{"formula": "YFeGa", "sg": "P4/nmm, No. 129", "case": "-2% (110) biaxial strain", "xc": "DFT-PBEsol", "computed band-gap energy [eV]": 0.00}